Calculated properties

## a-Al2O3 with 7.2 F/nm², reaction F* + Hf(MeCp)2Me(OMe) → Me* + Hf(MeCp)2F(OMe) (Hf(MeCp)2Me(OMe) = methoxo(methyl)bis(methylcyclopentadienyl)hafnium), 2.22 nm² cell, gas at 10 Pa
transition-state theory on rev-vdW-DF2//r2SCAN+rVV10 results
remark: this method missed its lab check on sticking probabilities; a lower path may exist; an unconfirmed saddle; one patch of a glass that a learned potential made; the slab has a lower form; with estimated vibrations
log10 of the first-order rate constant for reaction of the adsorbed species, in s⁻¹, at 250 °C: -2.1

## clean (111) facet of Cu, reaction Ru(PhEt)(Et-chd) → RuC8H12* + C8H10* (Ru(PhEt)(Et-chd) = (1-ethyl-1,4-cyclohexadiene)(ethylbenzene)ruthenium), 1.48 nm² cell, gas at 10 Pa
transition-state theory on optB88-vdW//r2SCAN+rVV10 results
remark: r2SCAN+rVV10 missed its lab check on sticking probabilities; an approximate top, which may be no true saddle; with estimated vibrations
log10 of the first-order rate constant for reaction of the adsorbed species, in s⁻¹, at 250 °C: 5.3

## clean (0001) facet of Ru, reaction AlEt3 → AlEt2* + Et* (AlEt3 = triethylaluminium) at a full inhibitor layer of butanethiol (bound by BuSH → C4H9S* + ½ H2; 5.7 per nm²), 1.57 nm² cell, gas at 10 Pa
transition-state theory on optB88-vdW//r2SCAN+rVV10 results
remark: not checked against measurements; from a constrained structure, not a true saddle; the inhibitors move aside, over an unknown barrier; with estimated vibrations
log10 of the first-order rate constant for reaction of the adsorbed species, in s⁻¹, at 250 °C: -26.1

## OH-terminated amorphous HfO2 (6.7 OH nm⁻²), reaction O-H* + HfCpCl3 → O-HfCl3* + CpH (HfCpCl3 = trichloro(cyclopentadienyl)hafnium) at a full inhibitor layer of acetylacetone (enol) (bound by Hacac + OH* → C5H7O2* + H2O; 3.3 per nm²), less one molecule per cell,, 1.19 nm² cell, gas at 10 Pa
transition-state theory on optB88-vdW//r2SCAN+rVV10 results
remark: not checked against measurements; one patch of a glass that a learned potential made; with estimated vibrations
log10 of the first-order rate constant for reaction of the adsorbed species, in s⁻¹, at 250 °C: -0.1